Calculated properties

* amorphous indium gallium zinc oxide with an atomic ratio of In:Ga:Zn = 3:1:2, O atom (neighbours Ga at 1.84 Å (which has 4 O), Zn at 1.94 Å (4 O), In at 2.13 Å (6 O)), pristine structure from quench run 2, 1 eV line broadening, absolute energy scale set by the measured peak of ZnO: r²SCAN with half a core hole (remark: such values missed their lab check; a learned potential made the glass) O K-edge onset energy (σ = 0.25 Mb) 532.18 eV, spectral centroid E_c of the oxygen K-edge absorption in the range 528 to 548 eV 538.75 eV, O K-edge NEXAFS peak position (1st of 3) 534.7 eV, O K-edge XAS peak position (peak 2 of 3) 537.0 eV, energy position of peak 3 of 3 in the O K-edge absorption spectrum 540.7 eV
* an O vacancy near the interface of amorphous HfO2 on amorphous In3GaZn2O8, 1.7 Å into the amorphous In3GaZn2O8 from interface 1, at a site bonded to 1 Ga + 2 In + 1 Zn: hybrid DFT (HSE06) (remark: one site in one model; this method missed its lab check) isotropic 69Ga hyperfine parameter at the most spin-polarized atom in charge state +1 1594.1 MHz
* N DB with three Ga back bonds near the HfO₂/(0001) GaN interface, 1.1 Å into the GaN from interface 2, the N face, (000-1), of GaN against HfO2, total charge 0, reaction: N• + H2 → N-H + H: hybrid DFT (HSE06) (remark: one path at one site in one model; the released atom ends up bonded, not free; may include a change elsewhere in the stack; not checked against measurements) reverse activation energy 1.38 eV
* neutral Cl atom interacting with a neutral Pt atom in vacuum, lowest electronic state found, relative to the separated-atom limit: scalar-relativistic ωB97M-V (remark: not checked against measurements) two-body interaction energy at 0.7 Å separation 602.8 eV, two-body interaction energy at 0.8 Å separation 361.3 eV, two-body interaction energy at 0.9 Å separation 218.1 eV
* scission of surface-bound SiFCH₃ into surface-bound CH₃ and SiF on the Co/Si termination of CoSi(100): RPBE//rev-vdW-DF2 transition-state energy relative to the adsorbed reactant 1.08 eV
* wurtzite GaN with Sc on 50% of the cation sites, stress-free, one quasi-random Ga24Sc24N48 cell, uniform polarization reversal through the layered hexagonal structure: DFT (r2SCAN) (remark: the same calculation in r2SCAN+rVV10 missed its lab check; real films switch at far lower fields) E_c (intrinsic, max. path slope, forward) 9.3 MV/cm, intrinsic coercive field from the maximum slope of the switching path, backward 9.0 MV/cm
* cubic AlNi (Pm3̄m), Niᵢ, (Ni-Ni)_Ni dumbbell interstitial, ~⟨101⟩ orientation: RPBE + dilute-defect thermodynamics with r²SCAN vibrations (remark: not checked against measurements) base-10 logarithm of the equilibrium number of defects per lattice site at 400 °C in the stoichiometric compound -23.4, base-10 logarithm of the equilibrium number of defects per lattice site at 400 °C in off-stoichiometric material with 0.2 at.% excess aluminum -25.9, base-10 logarithm of the equilibrium number of defects per lattice site at 400 °C in off-stoichiometric material with 0.2 at.% excess nickel -22.1
* tetragonal NbAl₃ (I4/mmm), V_Al, D0₂₂ phase: DFT (r2SCAN) (remark: this method missed its lab check on diffusion in compounds) migration barrier perpendicular to the c axis 1.05 eV, Q⊥c (formation plus migration), stoichiometric crystal at 300 °C 3.13 eV, basal-plane migration barrier relative to the lowest metastable state on the path 0.59 eV, migration barrier along c 1.33 eV, activation energy for diffusion along c (formation + migration), stoichiometric crystal at 300 °C 3.41 eV
* a-Si₂N₂O surface with 1.7 NH₂ nm⁻², 3.4 OH nm⁻² and 3.4 NH nm⁻², reaction O-H* + Hf(NMe2)4 → O-Hf(NMe2)3* + HNMe2 (with further changes of bonds; Hf(NMe2)4 = tetrakis(dimethylamido)hafnium), simulation cell cross-section 1.18 nm²: HSE06-D3(BJ)//r²SCAN+rVV10 (remark: r2SCAN+rVV10 missed its lab check on barriers; its edge-sharing tetrahedra may be unusually reactive; one patch of a glass that a learned potential made; the slab has a lower form) apparent activation energy relative to the separated reactants -1.45 eV, highest energy barrier from a minimum lying on the path itself 0.23 eV
* polar orthorhombic (Pca21) ZrO2 with Al on 6.25% of the cation sites and compensating vacancies on 1.56% of the O sites, stress-free, one quasi-random Zr30Al2O63 cell, single domain, axis 1 the long one and 3 along the polarization as counted from fluorite: DFT (r2SCAN) (remark: not checked against measurements) elastic stiffness C44 68 GPa, elastic stiffness C55 49 GPa, elastic stiffness C66 87 GPa
* AlF₂ + SiCl₃F abstraction channel of the gas-phase AlF₃ + SiCl₃ reaction: ωB97X-D3(BJ) change in entropy from reactants to products at 298 K and 1 bar -0.6 J/(mol K), vibrational zero-point term in Δ_rH 0.4 kJ/mol
* amorphous indium gallium zinc oxide with an atomic ratio of In:Ga:Zn = 1:3:6, O atom (bonded to 4 Zn; 3.65 Å from the defect) at an O vacancy holding one H (charge -1; as H on metal; the missing O was bonded to 1 Ga and 3 Zn; nearest metals Ga at 1.8 Å, Zn at 1.9 Å, Zn at 2.2 Å, Zn at 2.6 Å and Zn at 3.3 Å): LAK on r²SCAN geometries (remark: such values missed their lab check; a learned potential made the glass; metals trap two of the electrons, and in HSE06 such forms are almost never as stable as charge +1) oxygen-17 quadrupolar coupling C_Q 2.32 MHz
* gas-phase dissociative electron attachment e⁻ + WCpH → WCp⁻ + H: CCSD(T)//ωB97X-D3(BJ) (remark: not checked against measurements; a ground state's spin is unsure) E_th (thermochemical, 0 K) 2.51 eV
* antipolar Pbca-Hf₀.₅Zr₀.₅O₂ with 6.25% of the host cations replaced by boron and 1.56% of the oxygen sites left vacant to compensate, unstressed, disorder represented by a single Hf₁₅Zr₁₅B₂O₆₃ quasirandom cell: DFT (PBEsol) (remark: not checked against measurements) minimum pseudocubic lattice parameter 5.041 Å, pseudocubic lattice parameter b_pc, with a_pc ≤ b_pc ≤ c_pc 5.041 Å, longest cell edge in the pseudocubic setting 5.217 Å
* a-Al₂O₃ (7.2 OH/nm²), tricarbonyl(trimethylenemethane)ruthenium adsorbed on a full inhibitor layer of aniline (bound by aniline + OH* → C6H6N* + H2O; 4.5 per nm²), less one molecule per cell,, simulation cell cross-section 1.11 nm²: r²SCAN+rVV10 (remark: one patch of a glass that a learned potential made; the slab has a lower form) d(O_mol···H_inh), shortest 2.32 Å, z(Ru, precursor) − z(top heavy atom, undisturbed layer) 2.0 Å, sum of the Bader net atomic charges over the adsorbed molecule -0.02 e
* amorphous indium gallium oxide (In:Ga = 1:1 in atomic ratio) with interstitial oxygen, at a site where it rests at charge 0 as a peroxide ion, with O bonded to Ga at 1.97 Å, In at 2.23 Å, In at 2.53 Å, and O bonded to Ga at 1.85 Å, In at 2.34 Å: HISS (remark: a learned potential made the glass; not checked against measurements, and a related check on crystals missed; a single hole may be bound too weakly; one site in one model) effective two-electron correlation energy (U_eff) -2.02 eV